Task: estimate the r2SCAN molecular dynamics result for the recoil ejection of HfF from the surface of fluorinated monoclinic HfO2(001), with 7.6 bridging F per nm², then modified (added HF: 0.9 per nm²) (14.12 eV recoil of HfF as a whole along the outward surface normal, 4 Hf-O and 2 Hf-F bonds to the surface, Hf 1.74 Å below the highest atom, 1.06 nm² cell, 0 K, single trajectory, departing fragment = kicked atoms plus any ligands still attached, minus any atoms that broke away) (remark: may be off, as the trajectory didn't conserve energy well).
Answer: upward displacement of the departing fragment at t = 155.8 fs 3.51 Å, upward displacement of the departing fragment at t = 193.3 fs 4.02 Å, upward displacement of the departing fragment at t = 226.3 fs 4.50 Å, upward displacement of the departing fragment at t = 259.3 fs 5.01 Å, upward displacement of the departing fragment at t = 295.3 fs 5.52 Å and upward displacement of the departing fragment at t = 337.29 fs 6.00 Å